| Formula | Symmetry | Case | Theory | Result |
|---|---|---|---|---|
| triclinic Nb2TiAs | P1 | - | r²SCAN+SOC | density of states within about 0.4 eV of the Fermi level 0.744 states/eV per atom |
| monoclinic SnTi2NbS8 | C2 | - | HSE06+D3(BJ) | density of states within about 0.4 eV of the Fermi level 0.241 states/eV per atom |
| monoclinic Ag2GeS3 | Cm | - | DFT-PBEsol | density of states within about 0.4 eV of the Fermi level 0.124 states/eV per atom |
| Mg6YAg4 | P-6m2 | neutral Ag vacancy (9-fold site), 33-atom cell | GAM | density of states within about 0.4 eV of the Fermi level 0.443 states/eV per atom |
| β-diniobium carbide | - | niobium-site bismuth, 1-in-18 replacement | DFT-HSE06 | density of states within about 0.4 eV of the Fermi level 0.347 states/eV per atom |
| hexagonal ZnNb4C2P | P-6m2 | - | r²SCAN+SOC | density of states within about 0.4 eV of the Fermi level 0.316 states/eV per atom |
| tetragonal Rh3MnMg2 | P4/mmm | magnesium-site zinc, 1-in-8 replacement | DFT-PBEsol | density of states within about 0.4 eV of the Fermi level 0.751 states/eV per atom; net spin moment of the cell 0.039 μB; largest spin moment on one atom 3.257 μB |
| PtPd4Cu3 | Pmma | neutral Cu vacancy (site 1 of 3), 32-atom cell | DFT (LDA) | density of states within about 0.4 eV of the Fermi level 0.992 states/eV per atom |
| hexagonal Sn3Y10As3 | P-62m | neutral arsenic-on-tin antisite defect, supercell size: 32 atoms | DFT-HSE06 | density of states within about 0.4 eV of the Fermi level 0.568 states/eV per atom |
| orthorhombic Cr3C2 (chrome carbide) | Cmcm | carbon-site nitrogen (6-fold site), 1-in-12 replacement | optB88-vdW | density of states within about 0.4 eV of the Fermi level 0.784 states/eV per atom |
| rhombohedral Cu2PdSc4Mg | R-3m | palladium-site gold, 1-in-4 replacement | DFT-PBEsol | density of states within about 0.4 eV of the Fermi level 0.864 states/eV per atom |
| orthorhombic Ni2MoSi3 | Pmc2_1 | - | DFT-HSE06 | density of states within about 0.4 eV of the Fermi level 0.170 states/eV per atom |
| monoclinic CrMoNb2N4 | C2/m | - | DFT-PBEsol | density of states within about 0.4 eV of the Fermi level 0.323 states/eV per atom; largest spin moment on one atom 1.865 μB |
| rhombohedral Y8CP3S4 | R-3m | neutral vacant sulfur site (site 1 of 2), supercell size: 32 atoms | DFT-HSE06 | density of states within about 0.4 eV of the Fermi level 0.286 states/eV per atom |
| rhombohedral Al9CaSr2 | R-3m | neutral vacant aluminum site (site 3 of 3), supercell size: 48 atoms | TPSS | density of states within about 0.4 eV of the Fermi level 0.414 states/eV per atom |
| hexagonal Al5W | P6_322 | aluminum-site zinc (site 1 of 3), 1-in-40 replacement | DFT-HSE06 | density of states within about 0.4 eV of the Fermi level 0.139 states/eV per atom |
| trigonal Ti2ScSr3O9 | P-3m1 | - | DFT-PBEsol | density of states within about 0.4 eV of the Fermi level 0.424 states/eV per atom |
| IrAlO4 | I41md | - | TM | density of states within about 0.4 eV of the Fermi level 0.315 states/eV per atom |
| rhombohedral CoFe3Ta2 | R-3m | neutral oxygen interstitial, supercell size: 24 atoms | BEEF-vdW | density of states within about 0.4 eV of the Fermi level 1.202 states/eV per atom; spin polarisation near the Fermi level -19.58 %; net spin moment of the cell 18.55 μB; largest spin moment on one atom 1.775 μB |
| hafnium indium carbide MAX phase | - | hafnium-site tantalum, 6.25% Ta substitution | DFT-PBEsol | density of states within about 0.4 eV of the Fermi level 0.272 states/eV per atom |
| RbCuTe3 | C2/c | Pd substituting for Cu, 1 in 6 | DFT-HSE06 | density of states within about 0.4 eV of the Fermi level 0.254 states/eV per atom |
| Si4CSn2Ge | Cm | - | HISS | density of states within about 0.4 eV of the Fermi level 0.093 states/eV per atom |
| tetragonal Ga4Ir4Sr3 | I-42m | gallium-site germanium, 1-in-12 replacement | DFT-r2SCAN | density of states within about 0.4 eV of the Fermi level 0.515 states/eV per atom |
| rhombohedral AlGa2Pt4Y | R-3m | platinum-site zinc (4-fold site), 1-in-16 replacement | DFT-r2SCAN | density of states within about 0.4 eV of the Fermi level 0.293 states/eV per atom |
| tetragonal Ti3As | I-4 | titanium-site vanadium (next to 2 As and 10 Ti), 1-in-24 replacement | DFT-PBEsol | density of states within about 0.4 eV of the Fermi level 0.898 states/eV per atom |
| monoclinic TaZr4S10 | C2/m | - | r²SCAN+D3(BJ) | density of states within about 0.4 eV of the Fermi level 0.270 states/eV per atom |
| tetragonal Cu6CaAs2 | P4/mmm | - | DFT-PBEsol | density of states within about 0.4 eV of the Fermi level 0.334 states/eV per atom |
| 1T-zirconium ditelluride | - | - | rev-vdW-DF2 | density of states within about 0.4 eV of the Fermi level 0.305 states/eV per atom |
| Cu8P | I4/mmm | - | vdW-DF | density of states within about 0.4 eV of the Fermi level 0.302 states/eV per atom |
| cubic TlHg2La | Fm-3m | neutral thallium-on-lanthanum antisite defect, supercell size: 32 atoms | DFT-PBEsol | density of states within about 0.4 eV of the Fermi level 0.424 states/eV per atom |
| tetragonal Zr2MgAs2 | P4/mbm | zirconium-site scandium, 1-in-12 replacement | DFT-PBEsol | density of states within about 0.4 eV of the Fermi level 0.537 states/eV per atom |
| tetragonal Ga3VNb4 | I4/mcm | - | DFT-PBEsol | density of states within about 0.4 eV of the Fermi level 0.713 states/eV per atom |